At the r2SCAN level, Ca₂SiO₄ (dicalcium silicate) (space group P2₁/m, no. 11) shows an energy offset between the first and second valence bands of 0.29 eV.
At the r2SCAN+rVV10 level, In₃RbBr₄ (space group Cmmm, no. 65) shows an energy offset between the first and second valence bands of 0.96 eV.
At the r2SCAN+rVV10 level, C6H12N2O2S (space group P-1) shows an energy offset between the first and second valence bands of 0.11 eV.
According to r2SCAN, FeMnTaGe (space group F4̄3m, no. 216) has an energy offset between the first and second valence bands of 0.00 eV.
According to r2SCAN+rVV10, Rb3NbPo4 (space group I-43m) has an energy offset between the first and second valence bands of 0.00 eV.
At the r2SCAN+rVV10 level, C₁₈H₈B₂N₄O₄ (space group P1̄, no. 2) shows an energy offset between the first and second valence bands of 0.07 eV.
At the r2SCAN level, Na2SrCeS4 (space group P2/m) shows an energy offset between the first and second valence bands of 0.09 eV.
According to r2SCAN, K₂Sr(SO₄)₂ (potassium strontium sulfate) (space group R3̄m, no. 166) has an energy offset between the first and second valence bands of 0.00 eV.
According to r2SCAN+rVV10, C17H16O5 (space group P-1) has an energy offset between the first and second valence bands of 0.17 eV.
At the r2SCAN level, Li4Tm3YS8 (space group R-3m) shows an energy offset between the first and second valence bands of 0.03 eV.
According to r2SCAN, IrLaO₃ (space group Pnma, no. 62) has an energy offset between the first and second valence bands of 0.29 eV.
At the r2SCAN+rVV10 level, Sn₂MgTe₃ (space group Fddd, no. 70) shows an energy offset between the first and second valence bands of 0.22 eV.